[r2SCAN+rVV10] wurtzite GaN alloyed with Zn and Hf at 8.33% and 8.33% of the cation sites, respectively, (0001) film, -2% epitaxial strain, one Ga₄₀Zn₄Hf₄N₄₈ SQS supercell (remark: not checked against measurements): piezoelectric coupling coefficient k_t^2 = 1.6 %
[r2SCAN+rVV10+SOC] Sn on S's site in free-standing monolayer 1T-SnS2 (remark: the same atoms are lower as another defect; such values missed their lab check): (+2/+1) thermodynamic transition level above the valence band edge = 0.37 eV, (+2/+1) thermodynamic transition level below the conduction band edge = 1.58 eV, (+2/+1) transition level referenced to vacuum = -6.74 eV, (+1/0) thermodynamic transition level above the valence band edge = 1.04 eV, (+1/0) thermodynamic transition level below the conduction band edge = 0.92 eV, (+1/0) transition level referenced to vacuum = -6.08 eV
[scalar-relativistic PBE0] isolated K⁰–Sn⁰ atom pair, lowest state found, referenced to the free atoms (remark: not checked against measurements): interaction energy at a separation of 2 Å = 4.407 eV, interaction energy at a separation of 2.2 Å = 2.004 eV, interaction energy at a separation of 2.4 Å = 0.377 eV, interaction energy at a separation of 2.6 Å = -0.566 eV, interaction energy at a separation of 2.8 Å = -1.076 eV
[PBEsol at r2SCAN's lattice] anatase TiO2 [I41/amd], F on O's site next to interstitial H, charge +2, C1 but nearly Cs symmetry, local vibrational mode: the 2nd highest of 2, a bend or wag of H across its bond to O (remark: the defect's name may not fit its relaxed structure): harm. freq. = 878 cm-1
[binary-encounter-Bethe (BEB) theory on Hartree-Fock orbitals with an ωB97M-V threshold] gaseous IrCl3Br, name: bromotrichloroiridium (remark: not checked against measurements; Hartree-Fock's electronic state may differ from DFT's; a ground state's spin is unsure): total EI cross section (12 eV) = 0.144 Å², total EI cross section (15 eV) = 1.75 Å², total EI cross section (20 eV) = 5.71 Å², total EI cross section (30 eV) = 11.2 Å², total EI cross section (50 eV) = 15.7 Å², total EI cross section (70 eV) = 16.5 Å²
[scalar-relativistic LDA] isolated Ag⁰–Hg⁰ atom pair, lowest state found, referenced to the free atoms (remark: not checked against measurements): interaction energy at a separation of 1.5 Å = 36.27 eV, interaction energy at a separation of 1.6 Å = 23.12 eV, interaction energy at a separation of 1.8 Å = 8.831 eV, interaction energy at a separation of 2 Å = 2.807 eV, interaction energy at a separation of 2.2 Å = 0.394 eV, interaction energy at a separation of 2.4 Å = -0.466 eV
[r2SCAN meta-GGA] a-InGaZnO₄ at a low density of 5.24 g/cm³, 12 O atoms (those within 4 Å of the defect) at an O vacancy (charge 0; the missing O was bonded to 1 In, 2 Ga and 1 Zn; nearest metals Zn at 1.7 Å, Ga at 1.8 Å, Ga at 1.9 Å, In at 2.5 Å and Zn at 3.7 Å) (remark: not checked against measurements; a learned potential made the glass): initial-state ⟨E_B(defect) − E_B(no defect)⟩ for the O 1s level of the same atoms = 0.05 eV
[HSE06 ΔSCF on r2SCAN geometries] Si, arsenic–arsenic defect pair (As_Si–As_Si), charge 0, atom: As with 3 Si at 2.40 Å, part of the defect (remark: such values missed their lab check; one k-point can split like atoms by about 0.3 eV): As 3d core-level binding energy shift relative to substitutional As on the Si site in charge state +1 = -1.28 eV
[DD-PBE0] oxygen interstitial (O_i) in a-In-Ga-Zn-O with In:Ga:Zn = 1:4:1, at a site where it rests at charge 0 as a peroxide ion, with O bonded to Ga at 1.89 Å, In at 2.11 Å, and O bonded to Ga at 1.94 Å, Zn at 2.10 Å (remark: a learned potential made the glass; not checked against measurements, and a related check on crystals missed; one site in one model): (0/−2) thermodynamic transition level below the conduction band edge = 1.79 eV, (0/−2) thermodynamic transition level above the valence band edge = 2.34 eV
[DD-r2SCAN] GaAs, ruthenium interstitial (Ruᵢ), lowest-energy structure taken separately for each charge: diagonal component of the isotropic elastic dipole tensor, P_11 = P_22 = P_33 (charge state +2, E_F at VBM, positive for lattice expansion) = 3.4 eV
[PBE0-D3(BJ)] gaseous Si3H8: electric dipole moment = 0.09 D, HOMO level = -8.02 eV, calculated HOMO-LUMO gap (E_LUMO − E_HOMO) = 7.62 eV, E_ZPE = 173.0 kJ mol⁻¹, standard molar entropy at 298 K = 343 J/(mol K)
[harmonic transition-state theory on optB88-vdW//rev-vdW-DF2] the reaction SiCl3CH2CHCH2* → CH2CHCH2* + SiCl3* on Si-terminated MnP-type RhSi(011) (axes b < a < c) (remark: the same calculation in rev-vdW-DF2 missed its lab check on barriers): log₁₀ of the forward rate constant k_f (s⁻¹) at 200 °C = -0.1, log₁₀ of the forward rate constant k_f (s⁻¹) at 300 °C = 2.4, log₁₀ of the forward rate constant k_f (s⁻¹) at 400 °C = 4.1, log10 of the reverse reaction rate per site in s⁻¹ at unit coverages and 300 °C = -4.6, log10 γ at 300 °C, γ = reaction probability per gas-surface collision = -6.5